Calculated properties

Calculations on a neutral cesium-site vacancy in CsPdTe (#12) (periodic cell with 36 atoms) with PBEsol yield a density of states within about 0.4 eV of the Fermi level of 0.507 states/eV per atom.

Calculations on palladium at the copper position (site 1 of 4) in NiCu$_4$Al$_2$ (#160) (doped with 25% palladium) with HSE06 yield a density of states within about 0.4 eV of the Fermi level of 0.286 states/eV per atom.

With LDA, we obtain for Ta$_2$TiPt$_2$Se$_{10}$ (#1) a density of states within about 0.4 eV of the Fermi level of 0.366 states/eV per atom.

Calculations on Ru$_3$Rh$_3$Co (#160) with r2SCAN yield a density of states within about 0.4 eV of the Fermi level of 1.094 states/eV per atom, a spin polarisation near the Fermi level of -10.31 % and a largest spin moment on one atom of 2.162 μB.

With r2SCAN-L, we obtain for AlB2-type NbB2 (P6/mmm) a density of states within about 0.4 eV of the Fermi level of 0.352 states/eV per atom.

With r2SCAN, we obtain for a neutral boron-site vacancy (site 2 of 3) in Ta$_3$W$_3$B$_4$ (#5) (periodic cell with 30 atoms) a density of states within about 0.4 eV of the Fermi level of 0.281 states/eV per atom.

With r2SCAN, we obtain for Ta$_8$BiS$_{15}$ (#160) a density of states within about 0.4 eV of the Fermi level of 0.464 states/eV per atom.

With vdW-DF2, we obtain for molybdenum at the nickel position in L12 Ni$_3$Fe (on 1 of 24 sublattice sites) (remark: doubtful) a density of states within about 0.4 eV of the Fermi level of 1.032 states/eV per atom, a spin polarisation near the Fermi level of -51.48 %, a net spin moment of the cell of 33.27 μB and a largest spin moment on one atom of 2.728 μB.

With HSE06, we obtain for gallium at the aluminum position (12-fold site) in ε-Fe$_5$Al$_8$ (on 1 of 16 sublattice sites) a density of states within about 0.4 eV of the Fermi level of 0.294 states/eV per atom, a spin polarisation near the Fermi level of -9.74 %, a net spin moment of the cell of 23.4 μB and a largest spin moment on one atom of 2.866 μB.

With PBEsol, we obtain for europium at the barium position in BaFeNiP$_2$ (#44) (on 1 of 6 sublattice sites) a density of states within about 0.4 eV of the Fermi level of 0.775 states/eV per atom, a spin polarisation near the Fermi level of 13.63 %, a net spin moment of the cell of 6.983 μB and a largest spin moment on one atom of 6.799 μB.

Calculations on Sc$_3$Zn$_4$Si$_2$ (#157) with optB88-vdW yield a density of states within about 0.4 eV of the Fermi level of 0.388 states/eV per atom.

Calculations on Ba3NiRu2Ir3Sb6 (F222) with PBEsol yield a density of states within about 0.4 eV of the Fermi level of 0.615 states/eV per atom.

Calculations on neutral antisite tin on the calcium sublattice (next to 12 Au and 4 Sn) in Ca$_3$Au$_8$Sn$_3$ (#2) (periodic cell with 28 atoms) with r2SCAN+SOC yield a density of states within about 0.4 eV of the Fermi level of 0.368 states/eV per atom.

With HSE06, we obtain for neutral antisite antimony on the nickel sublattice in InNiSb (#216) (periodic cell with 24 atoms) (remark: doubtful) a density of states within about 0.4 eV of the Fermi level of 0.351 states/eV per atom.

Calculations on TiCoSi (#157) with LDA yield a density of states within about 0.4 eV of the Fermi level of 0.719 states/eV per atom.

With r2SCAN, we obtain for carbon at the nitrogen position in Y$_2$NO (#166) (on 1 of 7 sublattice sites) a density of states within about 0.4 eV of the Fermi level of 0.238 states/eV per atom.

Calculations on neutral antisite lanthanum on the zinc sublattice (8-fold site) in La$_2$Au$_3$Zn$_6$ (#157) (periodic cell with 33 atoms) with HSE06 yield a density of states within about 0.4 eV of the Fermi level of 0.457 states/eV per atom.

With PBEsol, we obtain for La$_4$Zn$_4$SiGe$_3$ (#5) a density of states within about 0.4 eV of the Fermi level of 0.553 states/eV per atom, a shear modulus (Hill average) of 56.25 GPa, a Young's modulus (Hill average) of 136.4 GPa, a highest zone-centre vibration of the computed cell of 338.6 cm⁻¹, an energy of mixing from LaZnSi and LaZnGe in the I-4m2 structure of 0.513 meV/atom and a Poisson's ratio (Hill average) of 0.212.

Calculations on Zr$_2$MoCu (#225) with WC yield a density of states within about 0.4 eV of the Fermi level of 0.732 states/eV per atom.

With PBEsol, we obtain for Zn substituting for Ni in ScTiIrNi (F-43m) (1 in 8) a density of states within about 0.4 eV of the Fermi level of 0.879 states/eV per atom.

Calculations on Hf$_4$PtPd (#123) with optB88-vdW yield a density of states within about 0.4 eV of the Fermi level of 0.609 states/eV per atom.

Calculations on Ti substituting for Ir in D019 WIr3 (P63/mmc) (1 in 18) with vdW-DF3-opt1 yield a density of states within about 0.4 eV of the Fermi level of 0.660 states/eV per atom.

With WC, we obtain for Ba2RuRhGe2 (P-4m2) a density of states within about 0.4 eV of the Fermi level of 0.565 states/eV per atom.

Calculations on Ti$_2$PdZn (#216) with SOGGA yield a density of states within about 0.4 eV of the Fermi level of 0.896 states/eV per atom, a spin polarisation near the Fermi level of 70.07 % and a largest spin moment on one atom of 1.014 μB.